Calculated properties

PBE force theorem, Monte Carlo predicts that MnTcO3 (R3c) (transition: Néel) has a T_N (magnetic force theorem) of 576 K.
DFT-r2SCAN gives half-Heusler ScNiBi an average volume per atom of 19.9 Å^3/atom.
DFT-HSE06 gives La₂ThSnS₆ (P2₁/m, monoclinic) a theoretical lowest direct bandgap of 0.88 eV.
DFT-PBE gives VOBr (Pmmn) a magnetic polarization J of 0.38 T, an absolute spin polarisation at the Fermi level of 100 % and a FM stabilisation energy against the most favourable competing order of 0.0 meV per magnetic atom.
DFT-PBE predicts that NaBaNbO₄ (I4̄, tetragonal) has a magnetic moment per atom of 0.00 μB per atom.
DFT-PBE predicts that TbPdSb (P6₃mc, hexagonal) has an average volume per atom of 22.9 Å^3/atom.
r2SCAN+rVV10 gives vacancy-ordered double perovskite cesium hexaiodoplatinate(IV) a K0 of 15 GPa, a shear modulus μ of 8 GPa and an E-modulus of 20 GPa.
DFT-r2SCAN predicts that Ti4H5 (R-3m) has an average volume per atom of 8.9 Å^3/atom.
DFT-HSE06 gives Li₂HgSBr₂ (Cmc2₁, orthorhombic) a theoretical lowest direct bandgap of 4.64 eV.
As measured, KTlF4 (P31) has a density of 5.65 g/cm³ (measured density). DFT-r2SCAN gives KTlF₄ (P6̄, hexagonal) a ρ_calc of 6.49 g/cm3, a decomposition energy (negative if stable) of 47 meV/atom and a cohesive energy per atom of 3.44 eV per atom.
DFT-r2SCAN predicts that LiCuCo₄O₈ (F4̄3m, cubic) has a magnetic moment per atom of 0.14 μB per atom.
DFT-PBE gives Lu3O3(BO3) (P-1) a ρ_calc of 7.97 g/cm3 and a cohesive energy per atom of 6.96 eV per atom.
r2SCAN+rVV10 gives CsAuCl₃ (I4̄2m, tetragonal) (non-spin-polarized) a ΔEf of -1.24 eV per atom.
DFT-HSE06 gives BaAgP (P63/mmc) a theoretical lowest direct bandgap of 1.11 eV, a ρ_calc of 5.84 g/cm3 and a decomposition energy (negative if stable) of -70 meV/atom.
r2SCAN+U gives BaGdMo2O6 (P-1) an average volume per atom of 13.2 Å^3/atom.
r2SCAN+U fit to orders, Monte Carlo gives LuMgV₂O₆ (P1, triclinic) a Curie temperature from energy mapping of 104 K.